Formula	Space group	Case	Functional	Magnetization M [μB per atom]
HfMoO4(110) surface	#141	3.5 Å thick film	PBEsol	0.33